compound	symmetry	theory	remark	energy of mixing from Y2O3 and In2O3 in the C2/m structure [meV/atom]
In5O9Y	Cm	HSE	doubtful: it includes the strain energy of another functional's geometry	-1.121